aqueous [Nb(O2)3(H2O)2]⁻, roughly dodecahedral, singlet, ligand bound by 6 O; ligand, in any protonation state: peroxide
functional: ωB97M-V/SMD//B3LYP-D4 with no outer waters
lowest Wiberg bond index from niobium to the ligand's O: 0.65
maximal Wiberg bond index from Nb to a ligand O atom: 0.71
lowest Nb–H2O bond order (Wiberg): 0.23
greatest Nb–Ow Wiberg index among the water ligands: 0.29